{"formula": "MgZr3Ir2NiAlGa", "sg": "#6", "xc": "r2SCAN meta-GGA", "density [g/cm³]": 9.007, "mean distance to the nearest neighbour [Å]": 2.614, "β of the conventional cell [°]": 119.8, "mean distance from Al to its 2 nearest neighbours [Å]": 2.428, "mean distance from Ga to its 2 nearest neighbours [Å]": 2.441}